MACE-MPA-0 (machine-learned potential) predicts that Ca1 Rh1 Se3 (space group Cmcm) (+1% (001) biaxial strain) has an E(ε) − E(0) of 1.323 meV atom⁻¹ and a mean in-plane normal stress in the tension-positive convention of 0.984 GPa.

PET-OMAD-S (machine-learned potential) predicts that Ge3 Ni2 Rh1 Sc3 (space group Amm2) ([001]–[010] shear strain: +6.75%) has an E(ε) − E(0) of 15.85 meV atom⁻¹ and a σ_shear of 4.815 GPa.

HSEsol+SOC predicts that Al2 Tl1 Zr1 (space group P4/mmm) has a mean atomic volume of 19 Å^3/atom.

MACE-MPA-0+D3(BJ) (machine-learned potential) predicts that Cu2Bi2O2SSe (space group P4mm) has a C44 of 32.23 GPa, a Poisson's ratio from the Hill-averaged bulk and shear moduli of 0.335, a polycrystalline longitudinal elastic wave velocity vl of 3.968 km/s, a polycrystalline transverse sound velocity of 1.978 km/s and a ΘD (elastic) of 260.3 K.

PBEsol gives Hf3 Pd1 (space group Pm-3n) a frequency of the lowest Γ-point optical mode (negative values denote imaginary frequencies) of 75.63 cm^-1.

rev-vdW-DF2 predicts that ordered Sn0.25Ge0.75Se0.75Te0.25 (space group Pm) (+1.2% (001) biaxial strain) has a mean atomic volume of 26 Å^3/atom.

r2SCAN+D3(BJ) predicts that C28H24N2O4S4 (space group P-1) (pressure: 0.5 GPa) has a cell parameter a of 4.656 Å, a length of lattice vector b of 10.87 Å, a c-axis length of 12.51 Å, a mass density of 1.602 g/cm3, an average nearest-neighbour interatomic distance of 1.202 Å and a minimum first-shell coordination distance d_min of C of 1.079 Å.

MACE-MPA-0 (machine-learned potential) predicts that ordered ScZn2.5Hg0.5 (space group Amm2) has a frequency of the lowest Γ-point optical mode (negative values denote imaginary frequencies) of 48.26 cm^-1.